First-principles data

HSE06, of the electrons alone, at long wavelengths predicts that La₄Ti₃O₁₂ (R3̄, No. 148) has an optical anisotropy Δn of 0.138 and a refractive index of 2.244.